{"formula": "surface-hydroxylated m-HfO2(001) (7.6 OH_br/nm²)", "case": "surface Hf atom (bonded to 6 O, and to Cl of the adsorbate; 1.2 Å below the adsorbate-free surface's top heavy atom) beside intact adsorbed Cl2, adsorbed at a surface density of 0.95 × 10¹⁴ per cm²", "xc": "HSE06 ΔSCF on r2SCAN+rVV10 geometries", "remark": "its lab check passed, but had no case like this; less sure for a transition metal in a compound", "binding energy offset of the hafnium 4f7/2 photoemission peak from the substrate's own peak [eV]": 0.07}
{"formula": "wet-etch step in which HF in water breaks the Ga-O bond of the Ga2O3 cluster model GaF2(H2O)-OGa(OH)2(H2O)", "case": "plus 3 explicit H2O, etchant conc. 1 M, route beginning with attachment of the incoming group to the metal", "xc": "ωB97M-V/C-PCM//B3LYP-D4", "remark": "this method missed its lab check; the metal has fewer neighbors than in many solids, so may react far more easily than its film; the metal may hold too few waters; ωB97M-V's barriers on metals are below measured ones; forms with a further bridge, which can be much lower, were left out", "ΔG‡ at 25 °C (maximum rise in G from the reactants or any prior minimum) [kJ/mol]": 42.8, "log10 of the reaction rate per bond in 1/s from the Eyring equation at 25 °C with 1 M etchant": 5.3}
{"formula": "InAl3As4", "sg": "P-43m", "case": "interstitial Co, an ordered alloy", "xc": "DFT (r2SCAN)", "remark": "a lower state may be missing", "unpaired electron count at charge +2": 3, "unpaired electron count at charge +1": 2, "unpaired electron count at charge 0": 1, "unpaired electron count at charge -1": 0.0, "m_loc(Co), q = +2, PAW-sphere projection [μ_B]": 2.21, "m_loc(Co), q = +1, PAW-sphere projection [μ_B]": 1.82}
{"formula": "wurtzite GaN", "sg": "P63mc", "case": "O on N's site next to a vacancy of N, charge +1, spin 1/2, about Cs symmetry, nucleus: Ga with 3 N at 1.94 to 1.98 Å, 2.91 Å from the atom with the most spin", "xc": "r2SCAN on HSE06 geometries", "⁶⁹Ga quadrupole coupling constant [MHz]": 32.1, "net unpaired spin inside the atomic Voronoi polyhedron [electrons]": 0.048}